Pr2MnGe3 (Fmmm) | PBE (remark: 4f levels left out) | calculated Eg sampled on the k-grid (possibly larger than the full-zone gap, set to 0 when less than 0.1 eV) 0.00 eV
Sn2ZrTiO6 (Amm2, orthorhombic) | PBE | directional harmonic mean hole mass ⟨1/mh*⟩⁻¹ 0.547 m_e
α-titanium, biaxially strained by +0.8% in the (0001) plane | PBE | lowest optical phonon frequency at Γ (imaginary shown as negative) 128.0 1/cm
HgZnS2 (P2, monoclinic), uniaxially strained by -2.4% along [001] | PBEsol | maximum first-shell S–neighbour separation r_max 2.612 Å | average transverse strain 0.960 %
Na4AsBr (I4/mmm, tetragonal), biaxially strained by -3% in the (001) plane | PBE | a 6.483 Å | c 7.847 Å | density 2.485 g/cm^3 | average nearest-neighbor distance 3.017 Å | shortest bond length from As to its first coordination sphere 3.017 Å | maximum first-shell As–neighbour separation r_max 3.017 Å
La2LuAlO6 (R-3, rhombohedral), biaxially strained by -1.5% in the (0001) plane | PBE | E_strained − E_unstrained 6.118 meV/atom | mean in-plane stress σ∥ (positive = tensile) -4.858 GPa
hafnium titanate (Pc, monoclinic), (010)-plane biaxial strain: -1.5%, cell clamped out of plane | PBEsol (remark: doubtful) | electron effective mass m* 2.54 m_e
InCr3Ga2O9 (Cmcm, orthorhombic) | PBE+U | volume 11.2 A^3/atom
Mn2CoNi (P2/m, monoclinic) | PBE (remark: not the ground state) | density 8.274 g/cm^3 | average nearest-neighbor distance 2.436 Å | a 2.451 Å | unit cell dimension b 4.048 Å | c 4.642 Å | interaxial angle β in the conventional cell 97.54 deg
WSe3 (Pm-3m) | AM05 | bulk modulus B 83 GPa
CdSn2ZnO4 (P4mm) | HSE06@PBE | calculated E_gap 1.41 eV
NiCuSe2S2 (P2/m, monoclinic), uniaxially strained by +0.5% along [001] | PBE | N(E) within ~0.2 eV of EF 0.579 states/eV per atom
Ge4SSe7 (C2, monoclinic), biaxially strained by +1.5% in the (010) plane | r2SCAN | maximum first-shell S–neighbour separation r_max 2.251 Å | out-of-plane strain normal to (010) -0.802 %
SnSiO4 (P21, monoclinic), biaxially strained by -1.6% in the (100) plane | PBE | E_strained − E_unstrained 1.409 meV/atom | mean in-plane stress σ∥ (positive = tensile) -0.558 GPa
ZrHfSiGe (Pmmm, orthorhombic) | TPSS (remark: doubtful: it includes the strain energy of another functional's geometry) | E_f -0.57 eV atom⁻¹
MgZn4O5 (R3m, rhombohedral), at p = 5 GPa | PBEsol | directional harmonic mean hole mass ⟨1/mh*⟩⁻¹ 0.565 m_e
TlGaAs2 (P4/mmm, tetragonal) | PET-OMat-S (machine-learned potential) | lowest optical phonon frequency at Γ (imaginary shown as negative) -156.9 1/cm
vanadium carbide (Fm-3m, cubic), with the lattice vectors of NbC | r2SCAN | spin polarisation of the electronic states near the Fermi level 50.44 % | maximum site-projected spin moment 0.745 μ_B
HZO, two-dimensional crystal | PBEsol (remark: without LO-TO splitting) | top zone-centre optical mode 641 1/cm
Sr3Hg (Fm-3m, cubic), with the lattice vectors of Sr3In | PET-OMAD-S (machine-learned potential) (remark: without LO-TO splitting) | top zone-centre optical mode 116 1/cm
CuBr, sheet, on the lattice of CuI | PBEsol | electron effective mass m* 0.43 m_e
InGaSe2 (P3m1) | PBEsol+D3(BJ) | electron effective mass m* 0.06 m_e
tetragonal BTO (P4mm, tetragonal), uniaxially strained by +1% along [001], zero transverse strain | HSE06 | calculated lowest direct band-gap energy E_dir 3.844 eV; vs expt.: unstrained BaTiO3 (P4mm): smallest direct gap 3.05 eV (298 K, optical absorption)
Ag3CuIn8 (C222, orthorhombic), uniaxially strained by -1.6% along [100] | r2SCAN | maximum first-shell Cu–neighbour separation r_max 2.895 Å | average transverse strain 0.638 %
HfSSe (P3m1, trigonal), biaxially strained by -1.2% in the (0001) plane | rev-vdW-DF2 | lowest optical phonon frequency at Γ (imaginary shown as negative) 106.8 1/cm
RuCoAl2 (P4/mmm, tetragonal) | LDA | θD from the mean sound velocity 585.1 K
Ga5AlAs6 (P3m1, trigonal), biaxially strained by -1.2% in the (0001) plane | PBEsol | out-of-plane strain normal to (0001) 0.571 %
GeSiO4 (Cmmm), on the lattice of SnSiO4 | PBE | lowest optical phonon frequency at Γ (imaginary shown as negative) 125.7 1/cm
ZrPtS4 (P2/m), -1.6% biaxial strain in the (100) plane | PBE+D3(BJ)-ATM | E_strained − E_unstrained 4.620 meV/atom | mean in-plane stress σ∥ (positive = tensile) -2.361 GPa
niningerite (magnesium sulfide), uniaxially strained by -1% along [001] | r2SCAN | calculated lowest direct band-gap energy E_dir 4.693 eV
CrTiHfN3 (Imm2, orthorhombic), (001)-plane biaxial strain: +2%, cell clamped out of plane | PET-OMat-S (machine-learned potential) | E_strained − E_unstrained 13.49 meV/atom | mean in-plane stress σ∥ (positive = tensile) 10.13 GPa
Mo2SSe3, two-dimensional crystal | PBEsol | a 3.235 Å | unit cell dimension b 5.599 Å | average nearest-neighbor distance 2.452 Å | thickness between the outermost atoms 3.376 Å | shortest bond length from S to its first coordination sphere 2.388 Å | maximum first-shell S–neighbour separation r_max 2.395 Å